First-principles data

formula  space group  case  method  remark  result
triclinic Hg7In32WSe24  No. 1  -  r2SCAN+rVV10  the magnetic order is undecided  total magnetic moment per atom 0.00 μB per atom
hexagonal ZrBeSi  No. 194  (10-12)-oriented surface  PBEsol  -  specific surface energy 2.22 J/m²
orthorhombic Y2Zn3  No. 63  -  r2SCAN+rVV10  -  shear elastic modulus 40 GPa; E-modulus 100 GPa
BiZn4Cr3(P2O7)4  P1  -  r2SCAN+U  -  enthalpy of formation -2.23 eV/atom